Calculated properties

crystal  space group  case  method  remark  result
alpha-Al2O3  R-3c  C on Al's site next to C on O's site, charge 0, spin 1/2, about C1 symmetry, nucleus: O with 1 C at 1.37 Å and 3 Al at 2.00 to 2.16 Å, 2.36 Å from the atom with the most spin  DD-PBE0 on HSE06 geometries  -  isotropic ¹⁷O hyperfine coupling a -15.2 MHz; axial ¹⁷O hyperfine coupling b (A∥ = a + 2b) -6.26 MHz; quadrupole coupling eQVzz/h of ¹⁷O -8.84 MHz; net spin on the atom (in its Voronoi cell) 0.029 electrons
monoclinic ZrO2  P21/c  Al on Zr's site next to N on O's site, charge +3, spin 1/2, on the O site with 3 Zr at a mean 2.09 Å, about C1 symmetry, nucleus: O with 1 Al at 1.84 Å and 3 Zr at 2.21 to 2.28 Å, 2.63 Å from the atom with the most spin  PBEsol on HSE06 geometries  -  isotropic ¹⁷O hyperfine coupling a -2.16 MHz; axial ¹⁷O hyperfine coupling b (A∥ = a + 2b) -2.35 MHz; net spin on the atom (in its Voronoi cell) 0.014 electrons
monoclinic hafnium oxide  P21/c, No. 14  lutetium-titanium pair (LuHf–TiHf), charge +2, spin 3/2, about C1 symmetry, nucleus: O with 2 Hf at 2.12 to 2.23 Å and 1 Lu at 2.29 Å, 5.08 Å from the atom with the most spin  HSE06  -  isotropic ¹⁷O hyperfine coupling a -15.3 MHz; axial ¹⁷O hyperfine coupling b (A∥ = a + 2b) -39.8 MHz; quadrupole coupling eQVzz/h of ¹⁷O -13.9 MHz; field-gradient asymmetry η 0.27; net spin on the atom (in its Voronoi cell) 0.802 electrons; net s spin on the atom (in its PAW sphere) 0.012 electrons
wurtzite zinc oxide  P63mc, No. 186  copper-tin pair (CuZn–SnZn), charge +2, spin 1/2, about C1 symmetry, nucleus: O with 1 Cu at 1.89 Å and 3 Zn at 1.95 to 2.01 Å, 1.89 Å from the atom with the most spin  r2SCAN on HSE06 geometries  in a test radical the isotropic part was over 25% off the all-electron value  isotropic ¹⁷O hyperfine coupling a -22.7 MHz; axial ¹⁷O hyperfine coupling b (A∥ = a + 2b) -15.3 MHz
cubic yttrium oxide  -  germanium-nitrogen pair (GeY–NO), charge -1, spin 1/2, on the Y site with 6 O at a mean 2.28 Å, about C1 symmetry, nucleus: O with 3 Y at 2.15 to 2.21 Å, 2.84 Å from the atom with the most spin  DD-PBE0 on HSE06 geometries  this charge is never the stable one  isotropic ¹⁷O hyperfine coupling a -10.7 MHz; axial ¹⁷O hyperfine coupling b (A∥ = a + 2b) -2.31 MHz; quadrupole coupling eQVzz/h of ¹⁷O 0.84 MHz; net spin on the atom (in its Voronoi cell) 0.019 electrons
α-quartz silica  -  carbon-zirconium pair (CSi–ZrSi), charge +1, spin 1/2, about C1 symmetry, nucleus: O with 1 C at 1.30 Å and 1 Si at 1.69 Å, 2.74 Å from the atom with the most spin  DD-PBE0 on HSE06 geometries  -  isotropic ¹⁷O hyperfine coupling a -9.00 MHz; axial ¹⁷O hyperfine coupling b (A∥ = a + 2b) -2.05 MHz; quadrupole coupling eQVzz/h of ¹⁷O -9.11 MHz; net spin on the atom (in its Voronoi cell) 0.011 electrons
rutile titanium dioxide  -  aluminum-hydrogen pair (Al_Ti–H_i), charge +1, spin 1/2, about C1 symmetry, nucleus: O with 3 Ti at 1.95 to 2.00 Å, 2.77 Å from the atom with the most spin  r2SCAN on HSE06 geometries  in a test radical the isotropic part was over 25% off the all-electron value  isotropic ¹⁷O hyperfine coupling a -6.60 MHz; axial ¹⁷O hyperfine coupling b (A∥ = a + 2b) -5.14 MHz
hafnium silicate (HfSiO4)  I41/amd, No. 141  phosphorus-titanium pair (PSi–TiHf), charge -1, spin 1, about Cs symmetry, nucleus: O with 1 Si at 1.61 Å, 1 Hf at 2.13 Å and 1 Ti at 2.22 Å, 2.22 Å from the atom with the most spin  PBEsol on HSE06 geometries  -  isotropic ¹⁷O hyperfine coupling a 4.61 MHz; axial ¹⁷O hyperfine coupling b (A∥ = a + 2b) 0.10 MHz; quadrupole coupling eQVzz/h of ¹⁷O -2.65 MHz; net spin on the atom (in its Voronoi cell) 0.033 electrons
HZO (HfZrO4)  Pc, No. 7  strontium-strontium pair (SrHf–SrHf), polar orthorhombic phase, Hf and Zr in alternate (001) planes, charge -1, spin 1/2, about C1 symmetry, nucleus: O with 1 O at 2.06 Å, 2 Hf at 2.16 to 2.28 Å and 2 Zr at 2.16 to 2.38 Å, 2.06 Å from the atom with the most spin  r2SCAN on HSE06 geometries  this charge is never the stable one; in a test radical the isotropic part was over 25% off the all-electron value  isotropic ¹⁷O hyperfine coupling a -91.1 MHz; axial ¹⁷O hyperfine coupling b (A∥ = a + 2b) -59.8 MHz
hexagonal lanthanum oxide  P-3m1, No. 164  zirconium-oxygen pair (Zr_La–O_i), charge +2, spin 1/2, about C1 symmetry, nucleus: O with 4 La at 2.36 to 2.45 Å, 3.78 Å from the atom with the most spin  HSE06  -  isotropic ¹⁷O hyperfine coupling a -3.62 MHz; axial ¹⁷O hyperfine coupling b (A∥ = a + 2b) -3.80 MHz; quadrupole coupling eQVzz/h of ¹⁷O -0.48 MHz; field-gradient asymmetry η 0.18; net spin on the atom (in its Voronoi cell) 0.021 electrons; net s spin on the atom (in its PAW sphere) 0.001 electrons
β-gallium oxide  C2/m, No. 12  hafnium-vacancy pair (HfGa–VGa), charge 0, spin 1, on the Ga site with 4 O at a mean 1.84 Å and the Ga site with 4 O at a mean 1.84 Å, about C2h symmetry, nucleus: O with 2 Ga at 1.98 to 1.99 Å, with the most spin, mean of 2 alike  r2SCAN on HSE06 geometries  in a test radical the isotropic part was over 25% off the all-electron value  isotropic ¹⁷O hyperfine coupling a -51.2 MHz; axial ¹⁷O hyperfine coupling b (A∥ = a + 2b) -66.0 MHz
tetragonal germanium dioxide  -  substitutional nickel on the germanium site (NiGe), charge -2, spin 1, about D2h symmetry, nucleus: O with 3 Ge at 1.86 to 1.90 Å, 4.38 Å from the atom with the most spin, mean of 2 alike  PBEsol on HSE06 geometries  -  isotropic ¹⁷O hyperfine coupling a -10.3 MHz; axial ¹⁷O hyperfine coupling b (A∥ = a + 2b) -0.50 MHz; quadrupole coupling eQVzz/h of ¹⁷O 7.53 MHz; net spin on the atom (in its Voronoi cell) 0.007 electrons
bixbyite In2O3  Ia-3  Cd on In's site, charge 0, spin 1/2, on the In site with 6 O at a mean 2.19 Å, about C2 symmetry, nucleus: O with 3 In at 2.15 to 2.20 Å and 1 Cd at 2.25 Å, 2.82 Å from the atom with the most spin, mean of 2 alike  DD-PBE0 on HSE06 geometries  -  isotropic ¹⁷O hyperfine coupling a -18.0 MHz; axial ¹⁷O hyperfine coupling b (A∥ = a + 2b) -25.5 MHz; quadrupole coupling eQVzz/h of ¹⁷O -0.81 MHz; net spin on the atom (in its Voronoi cell) 0.156 electrons
IGZO (InGaZnO4)  P2/m, No. 10  substitutional tungsten on the indium site (WIn), Ga and Zn ordered in rows, charge +1, spin 1, on the In site with 6 O at a mean 2.19 Å, about C2h symmetry, nucleus: O with 1 Ga at 1.99 Å, 1 W at 2.12 Å and 2 In at 2.24 Å, 2.12 Å from the atom with the most spin, mean of 2 alike  HSE06  sensitive to the k-mesh  isotropic ¹⁷O hyperfine coupling a 0.45 MHz; axial ¹⁷O hyperfine coupling b (A∥ = a + 2b) 1.73 MHz; quadrupole coupling eQVzz/h of ¹⁷O 1.61 MHz; field-gradient asymmetry η 0.54; net spin on the atom (in its Voronoi cell) 0.058 electrons; net p spin on the atom (in its PAW sphere) -0.002 electrons
4H-silicon carbide  -  oxygen-titanium pair (OC–TiSi), 4H polytype, charge -1, spin 1/2, on the hexagonal site of C and the quasi-cubic site of Si, about Cs symmetry, nucleus: O with 2 Si at 1.68 Å and 1 Ti at 2.04 Å, part of the defect, 2.04 Å from the atom with the most spin  HSE06  -  isotropic ¹⁷O hyperfine coupling a 10.2 MHz; axial ¹⁷O hyperfine coupling b (A∥ = a + 2b) 0.65 MHz; net spin on the atom (in its Voronoi cell) 0.002 electrons; net s spin on the atom (in its PAW sphere) -0.001 electrons; net p spin on the atom (in its PAW sphere) -0.006 electrons
periclase (magnesium oxide)  -  substitutional iron on the magnesium site (FeMg), charge +2, spin 2, about D4h symmetry, nucleus: O with 1 Fe at 2.09 Å and 5 Mg at 2.11 to 2.16 Å, 2.09 Å from the atom with the most spin, mean of 2 alike  PBEsol on HSE06 geometries  -  isotropic ¹⁷O hyperfine coupling a -13.5 MHz; axial ¹⁷O hyperfine coupling b (A∥ = a + 2b) -4.14 MHz; quadrupole coupling eQVzz/h of ¹⁷O -1.77 MHz; net spin on the atom (in its Voronoi cell) 0.160 electrons